HSE06-D3(BJ)//r2SCAN+rVV10 gives MoO2Cl2 adsorbed on a full inhibitor layer of (dimethylamino)trimethylsilane (bound by SiMe3(NMe2) + F* → C2H6N* + SiC3H9F; 2.5 per nm²), less one molecule per cell, on F-terminated amorphous HfO2 (6.7 F nm⁻²) (1.19 nm² supercell) (remark: not checked against measurements; one patch of a glass that a learned potential made; the slab has a lower form) an adsorption energy for molecular (undissociated) adsorption, negative if favorable of -1.49 eV.

r2SCAN+rVV10 gives the reaction MoO2Cl2 → MoO2Cl* + Cl* at a full inhibitor layer of butanoic acid (bound by nPrCOOH → C4H7O2* + ½ H2; 5.6 per nm²) on bare TiN(100) (1.78 nm² cell) (remark: not checked against measurements; from a constrained structure, not a true saddle; its electronic state is in doubt) a transition-state energy relative to the separated reactants of 2.36 eV and a ΔE‡ shift of the TS level by the inhibitor (inhibited − uninhibited, best site on each) of 6.31 eV.

HSE06-D3(BJ)//r2SCAN+rVV10 predicts that the reaction O-H* + SiH2I2 → O-SiH2I* + HI at a full inhibitor layer of (dimethylamino)trimethylsilane (bound by SiMe3(NMe2) + H* → SiC3H9* + C2H7N; 2.8 per nm²) on a-SiO2 (4.1 OH/nm²) (1.45 nm² supercell) (remark: not checked against measurements; one patch of a glass that a learned potential made; the slab has a lower form) has a transition-state energy relative to the separated reactants of 0.96 eV, a reaction barrier from the adsorbed state of 1.57 eV, a ΔE‡ shift of the TS level by the inhibitor (inhibited − uninhibited, best site on each) of 0.87 eV, a reaction energy from the separated reactants to the adsorbed products of -0.50 eV and an energy of the separated products relative to the separated reactants of -0.18 eV.